Calculated properties

[rev-vdW-DF2] bare (101) surface of anatase TiO2, ordered monolayer of the sulfonic acid C10H5F17O3S (R-SO3H → RSO3* + H*, R = 1H,1H,2H,2H-perfluorodecyl, H* on a surface anion), 3.45 molecules per nm², 2 per cell (remark: this kind of calculation missed its lab check; such tilts were far too large): mean tilt of the tails from the surface normal = 28 degrees